Calculated properties

tetragonal polymorph of ZrO2 (P42/nmc), in-plane lattice fixed to the polar phase's (111) plane at +2% biaxial strain, most stable orientation of this phase
functional: PBEsol
remark: the same calculation in r2SCAN+rVV10 missed its lab check; functionals disagree widely
mean static dielectric constant at fixed strain: 80.3
static permittivity normal to the film at fixed strain, with its fourfold axis at about 55° to the film's normal: 34.2
smallest eigenvalue of the static εr tensor at zero strain change: 18.6
intermediate principal low-frequency dielectric constant at constant strain, ionic plus electronic: 45.3
maximum principal static dielectric constant, strain-clamped: 177.0